Computed values

CuCl$_2$ bulk phase in C2/m, etch reaction CuCl2(s) + dmpe(g) → CuCl2(dmpe)(g) (dmpe = 1,2-bis(dimethylphosphino)ethane) by HSE06-D3(BJ)//r2SCAN+rVV10 (remark: only r2SCAN+rVV10 has a lab check's verdict) -> net reaction energy per atom removed -0.17 eV
α-alumina, substitutional Cl on the O site neighboring substitutional Y on the Al site, charge +2, spin 1/2, about C1 symmetry, nucleus: O with 4 Al at 1.87 to 2.01 Å, 2.47 Å from the atom with the most spin by hybrid DFT (HSE06) (remark: the sign means little, as η is near 1) -> quadrupolar coupling constant χ of oxygen-17 -1.16 MHz, asymmetry of the EFG tensor 0.96
β-Si$_3$N$_4$(0001) with 6.0 NH$_2$/nm² and 6.0 NH/nm², band of the N-H stretch of weakly hydrogen-bonded NH bonded to two Si (one mode per cell) at the reacting site after the step N-H* + SiCl4 → N-SiCl3* + HCl, cell area 1.5 nm² by r2SCAN+rVV10 (remark: such values missed their lab check in r2SCAN+rVV10; the product may have lower forms; rough for a hydrogen-bonded group) -> anharmonic frequency (Morse estimate) 3318 cm⁻¹
Ta-N cleavage by aqueous OH⁻ etchant on surface-oxidized Ta nitride (surface cluster model TaO(OH)$_2$-NHTaO(OH)$_2$), hydrolytic pathway, 1 M etchant, 3 added explicit waters by ωB97M-V/SMD//B3LYP-D4 (remark: this method missed its lab check; the metal has fewer neighbors than in many solids, so may react far more easily than its film; the metal may hold too few waters; ωB97M-V's barriers on metals are below measured ones; forms with a further bridge, which can be much lower, were left out) -> largest free energy barrier at 25 °C measured from the reactants or any preceding minimum 41.9 kJ/mol, log10 k (Eyring, per bond, k in s⁻¹, 25 °C, 1 M etchant) 5.4
polar orthorhombic (Pca21) ZrO2, (101) film at +1% biaxial strain, uniform polarization reversal with oxygen crossing the cation planes, through Pbcm by DFT (PBEsol) (remark: not checked against measurements) -> polarization reversal barrier 153.3 meV per formula unit, c-axis spontaneous polarization, half the polarization change on switching 67.7 μC/cm²
4H-silicon carbide, substitutional Ga on the Si site neighboring substitutional S on the C site, 4H polytype, charge 0, spin 1/2, on the hexagonal site of C and the hexagonal site of Si, about C1 symmetry, nucleus: S with 3 Si at 2.16 to 2.19 Å and 1 Ga at 2.28 Å, part of the defect, 2.19 Å from the atom with the most spin by hybrid DFT (HSE06) (remark: may not be the lowest state of this charge; the cell is far too small for this state; sensitive to the k-mesh) -> C$_Q$(³³S) 6.48 MHz, asymmetry of the EFG tensor 0.35, spin-up minus spin-down electron count in the atom's Voronoi cell 0.025 electrons, s-projected spin magnetization within the atom's PAW sphere 0.011 electrons, p-orbital spin population in the atom's PAW sphere 0.004 electrons, d-orbital spin population in the atom's PAW sphere 0.003 electrons
LaF$_3$ (0001), ligand transfer F* + AlCl(CH3)2 → Cl* + AlF(CH3)2, which hands Cl to a top La atom (originally bonded to 9 F; already with 1 Cl in place of as many F), 1.33 nm² surface cell by RPBE//r2SCAN+rVV10 (remark: not checked against measurements) -> adsorption energy before reaction (negative if bound) -0.62 eV
an O vacancy with added F near the interface of orthorhombic HfO2(100) on amorphous SiO2, 0.3 Å into the orthorhombic HfO2 from interface 1 by DFT (r2SCAN) (remark: one site in one model; includes a wider rearrangement of the stack; not checked against measurements) -> E$_b$(F) at constant q = +1 (vs. free F atom, E$_b$ > 0 means bound) 7.08 eV
the gas-phase ligand exchange TiH(CH3)Cp2 + SiH4 → TiH2Cp2 + SiH3CH3 by PW6B95-D3(BJ)//ωB97X-D3(BJ) (remark: not checked against measurements) -> ΔH‡ (298 K, singlet path, vs. separated reactants) 48.4 kJ/mol
α-Ga2O3 (R-3c) with Ge on 3.12% of the Ga sites (1.3×10²¹ cm⁻³), periodic array of neutral dopants, at the undoped r2SCAN lattice, no spin-orbit coupling by LAK on r2SCAN geometries (remark: not checked against measurements) -> height of the Fermi level above the conduction band bottom for rigid-band doping of the pure crystal to the same free-electron density 1.258 eV, N(E$_F$) of the undoped host with rigid bands filled to the same electron concentration 2e+21 per eV per cm³
Li_Ni in a-Ni$_{50}$Ta$_{50}$, average over sites by DFT (r2SCAN) (remark: not checked against measurements; a learned potential made the glass; only 2 sites gave a value; sites were chosen for an easy hop of the host's atom) -> binding energy to a neighboring Ni vacancy (positive = attractive) -0.25 eV
baddeleyite-type hafnium oxide, substitutional S on the O site neighboring an interstitial Li atom, defect charge +1, O site with CN = 3, host d(O–Hf) = 2.04–2.14 Å by DFT (r2SCAN) (remark: such values missed their lab check) -> O 1s binding energy shift relative to defect-free bulk in the initial-state approximation (single atom 2.2 Å from the defect centre) 0.35 eV, O 1s binding energy shift relative to defect-free bulk in the initial-state approximation (single atom 2.3 Å from the defect centre) 0.43 eV, O 1s binding energy shift relative to defect-free bulk in the initial-state approximation (single atom 2.4 Å from the defect centre) 0.08 eV, O 1s binding energy shift relative to defect-free bulk in the initial-state approximation (single atom 2.7 Å from the defect centre) 0.46 eV, O 1s binding energy shift relative to defect-free bulk in the initial-state approximation (single atom 3.0 Å from the defect centre) 0.32 eV, initial-state ΔE$_B$(O 1s), defective minus perfect crystal, for a single atom 3.1 Å from the defect centre (lower signed value of 2 site types there) 0.20 eV